Simulation summary

WCl5 adsorbed on clean TiN(100) (at a gas pressure of 10 Pa, in a 1.16 nm² simulation cell) was studied in transition-state theory on rev-vdW-DF2//r2SCAN+rVV10 (remark: not checked against measurements), where its log10 of the equilibrium fractional coverage by the intact molecule at 250 °C, ignoring reactions equals 0.0.
Within transition-state theory on optB88-vdW//r2SCAN+rVV10, MoOCl4 adsorbed on a full inhibitor layer of butylphosphonic acid (bound by BuPO3H2 + OH* → PC4H10O3* + H2O; 3.4 per nm²), less one molecule per cell, on amorphous SiO2 with 4.1 OH per nm² (1.45 nm² cell, gas at 10 Pa) (remark: not checked against measurements; one patch of a glass that a learned potential made; the slab has a lower form; with estimated vibrations) is found to have a log10 of the equilibrium fractional coverage by the intact molecule at 400 °C, ignoring reactions of -1.9.
HfCl4 adsorbed on a full inhibitor layer of pyridine (bound by pyridine → C5H4N* + ½ H2; 4.6 per nm²), less one molecule per cell, on bare (110) face of molybdenum (at a gas pressure of 10 Pa, in a 1.54 nm² simulation cell) was studied in transition-state theory on optB88-vdW//r2SCAN+rVV10 (remark: not checked against measurements; the inhibitors move aside, over an unknown barrier; with estimated vibrations), where its log10 of the equilibrium fractional coverage by the intact molecule at 250 °C, ignoring reactions equals -1.2.
Mo(CO)6 adsorbed on a full inhibitor layer of acetic acid (bound by AcOH + NH2* → C2H3O2* + NH3; 4.3 per nm²), less one molecule per cell, on amorphous Si3N4 surface with 4.3 NH2 nm⁻² and 4.3 NH nm⁻² (at a gas pressure of 10 Pa, in a 1.16 nm² simulation cell) was studied in transition-state theory on r2SCAN+rVV10 (remark: not checked against measurements; one patch of a glass that a learned potential made; the slab has a lower form; with estimated vibrations), where its log10 of the equilibrium fractional coverage by the intact molecule at 250 °C, ignoring reactions equals -7.3.
Within transition-state theory on r2SCAN+rVV10, HfCl4 adsorbed on a full inhibitor layer of p-toluidine (bound by toluidine → C7H8N* + ½ H2; 2.0 per nm²), less one molecule per cell, on bare W(110) (1.48 nm² cell, gas at 10 Pa) (remark: not checked against measurements; with estimated vibrations) is found to have a log10 of the equilibrium fractional coverage by the intact molecule at 250 °C, ignoring reactions of 0.0.
Within transition-state theory on r2SCAN+rVV10, tetrakis(ethylmethylamido)hafnium adsorbed on a full inhibitor layer of trimethoxy(propyl)silane (bound by Si(nPr)(OMe)3 + H* → SiC5H13O2* + CH4O; 2.5 per nm²) on amorphous HfO2 with 6.7 OH per nm² (1.19 nm² cell, gas at 10 Pa) (remark: not checked against measurements; one patch of a glass that a learned potential made; with estimated vibrations) is found to have a log10 of the equilibrium fractional coverage by the intact molecule at 250 °C, ignoring reactions of -10.3.
SiHCl3 adsorbed on a-Al2O3 with a surface OH coverage of 7.2 per nm² (at a gas pressure of 10 Pa, in a 1.11 nm² simulation cell) was studied in transition-state theory on ωB97M-V//r2SCAN+rVV10 (remark: not checked against measurements; includes a surface proton's move; one patch of a glass that a learned potential made; the slab has a lower form), where its log10 of the equilibrium fractional coverage by the intact molecule at 250 °C, ignoring reactions equals -4.3.
Within transition-state theory on r2SCAN+rVV10, methanethiol adsorbed on bare (0001) face of ruthenium (at a gas pressure of 10 Pa, in a 1.01 nm² simulation cell) is found to have a log10 of the equilibrium fractional coverage by the intact molecule at 250 °C, ignoring reactions of 0.0.